Computed values

* PtNiAl2 in P21, -0.8% biaxial strain in the (010) plane: PBE E$_{strain}$ 1.649 meV per atom, ⟨σ$_∥$⟩ (tension positive) -2.455 GPa
* Cu3AsS4 in Pmn21, +1% biaxial strain in the (001) plane, other dimensions held: PET-OMat-S (machine-learned potential) E$_{strain}$ 2.058 meV per atom, ⟨σ$_∥$⟩ (tension positive) 1.746 GPa
* ordered Mg$_{0.125}$Zn$_{0.125}$Hg$_{0.75}$Se$_{0.125}$S$_{0.125}$Te$_{0.75}$ in R3m, no. 160, +1.5% biaxial strain in the (0001) plane, other dimensions held: PET-OMat-S+D3(BJ) (machine-learned potential) E$_{strain}$ 3.908 meV per atom, ⟨σ$_∥$⟩ (tension positive) 1.272 GPa
* high quartz (silica), +1.5% uniaxial strain along [1-100]: PBEsol E$_{strain}$ 1.165 meV per atom, uniaxial stress (+ tensile, − compressive) 1.905 GPa
* Ga$_3$P$_2$As in P3m1, no. 156, +1.8% shear strain between [1-100] and [0001]: PET-OMat-S (machine-learned potential) E$_{strain}$ 0.889 meV per atom, shearing stress 0.733 GPa
* ordered Mg$_{0.5}$Cd$_{0.5}$Se in R3m, no. 160, -0.5% biaxial strain in the (10-10) plane: PBEsol E$_{strain}$ 0.284 meV per atom, ⟨σ$_∥$⟩ (tension positive) -0.335 GPa
* 3C-silicon carbide in F-43m, no. 216, -0.5% biaxial strain in the (111) plane: PET-OMat-S (machine-learned potential) E$_{strain}$ 0.938 meV per atom, ⟨σ$_∥$⟩ (tension positive) -2.908 GPa
* ordered WS$_{1.5}$Se$_{0.5}$ in Pmm2, no. 25, +2% uniaxial strain along [001]: PBE+D3(BJ) E$_{strain}$ 4.869 meV per atom, uniaxial stress (+ tensile, − compressive) 4.255 GPa
* Sr$_4$CuCoN$_4$ in C2/m, no. 12, +1% biaxial strain in the (001) plane, other dimensions held: PET-MAD-S 1.6 (machine-learned potential) E$_{strain}$ 1.936 meV per atom, ⟨σ$_∥$⟩ (tension positive) 1.667 GPa
* ordered In$_{0.75}$Ga$_{0.25}$Te$_{0.5}$Se$_{0.5}$ in P3m1, no. 156, +3% biaxial strain in the (0001) plane: PET-OMAD-S+D3(BJ) (machine-learned potential) E$_{strain}$ 11.63 meV per atom, ⟨σ$_∥$⟩ (tension positive) 2.038 GPa
* ordered Ge$_{0.25}$Si$_{0.75}$ in R3m, no. 160, +3% biaxial strain in the (0001) plane, other dimensions held: PET-OMat-S (machine-learned potential) E$_{strain}$ 22.77 meV per atom, ⟨σ$_∥$⟩ (tension positive) 5.439 GPa
* ordered W$_{0.5}$Mo$_{0.5}$Si$_2$ in Cmmm, no. 65, +3% biaxial strain in the (100) plane, other dimensions held: PET-OMAD-S (machine-learned potential) E$_{strain}$ 38.17 meV per atom, ⟨σ$_∥$⟩ (tension positive) 14.18 GPa
* ordered Cd$_{0.5}$Zn$_{0.5}$S in Ima2, no. 46, -1.5% biaxial strain in the (100) plane: Stillinger-Weber (force field) E$_{strain}$ 4.433 meV per atom, ⟨σ$_∥$⟩ (tension positive) -2.200 GPa
* ordered Mg$_{0.5}$Zn$_{0.5}$O in R3m, no. 160, -2.4% biaxial strain in the (0001) plane: PET-OMAD-S (machine-learned potential) E$_{strain}$ 10.74 meV per atom, ⟨σ$_∥$⟩ (tension positive) -6.116 GPa
* ordered Cd$_{0.25}$Zn$_{0.75}$S$_{0.5}$Te$_{0.5}$ in Cmm2, no. 35, -1% biaxial strain in the (010) plane: Stillinger-Weber (force field) E$_{strain}$ 2.088 meV per atom, ⟨σ$_∥$⟩ (tension positive) -1.338 GPa
* Zn$_3$PBi in Pmm2, no. 25, +2.4% biaxial strain in the (001) plane, other dimensions held: WC (remark: doubtful) E$_{strain}$ 7.781 meV per atom
* Bi3SbPO4Cl in Cm, -1.2% biaxial strain in the (001) plane: PBE E$_{strain}$ 2.166 meV per atom, ⟨σ$_∥$⟩ (tension positive) -1.309 GPa
* Ti$_3$Ta$_3$Ru$_4$Cu$_2$ in P-3m1, no. 164, +2.4% biaxial strain in the (0001) plane: PET-OMAD-S (machine-learned potential) E$_{strain}$ 15.97 meV per atom, ⟨σ$_∥$⟩ (tension positive) 7.152 GPa
* CoRh2O4 in Fd-3m, -2.25% biaxial strain in the (001) plane, other dimensions held: PBE (remark: doubtful) E$_{strain}$ 16.02 meV per atom
* Mg17La2 in P63/mmc, -2% biaxial strain in the (11-20) plane: PET-MAD-S 1.6 (machine-learned potential) E$_{strain}$ 5.936 meV per atom, ⟨σ$_∥$⟩ (tension positive) -1.996 GPa
* ordered In$_{0.5}$Ga$_{0.5}$N in P3m1, no. 156, +0.5% biaxial strain in the (10-10) plane: PBE E$_{strain}$ 0.536 meV per atom, ⟨σ$_∥$⟩ (tension positive) 1.347 GPa
* ordered Na$_{0.5}$Li$_{0.5}$S in P6$_3$/mmc, no. 194, -1.5% biaxial strain in the (0001) plane: RPBE E$_{strain}$ 2.342 meV per atom, ⟨σ$_∥$⟩ (tension positive) -1.088 GPa
* Hf$_4$ZrC$_2$N$_3$ in Imm2, no. 44, +1% biaxial strain in the (001) plane: MACE-MPA-0 (machine-learned potential) E$_{strain}$ 4.292 meV per atom, ⟨σ$_∥$⟩ (tension positive) 5.608 GPa
* YbC$_6$ in P6$_3$/mmc, no. 194, -0.75% biaxial strain in the (0001) plane: PET-OMat-S (machine-learned potential) E$_{strain}$ 2.829 meV per atom, ⟨σ$_∥$⟩ (tension positive) -6.177 GPa